First-principles data

| Compound | Symmetry | Theory | Result |
|---|---|---|---|
| WSTe | P2/m | LDA | formation energy from the elements -0.34 eV/atom |
| W2CoNiAl4 | P4mm | r2SCAN | elastic modulus C33 255.4 GPa; elastic modulus C44 113.9 GPa; νH 0.301; polycrystalline longitudinal elastic wave velocity vl 5.878 km/s; aggregate shear-wave velocity VS 3.134 km/s; elastic-constant Debye temperature TD 439.0 K |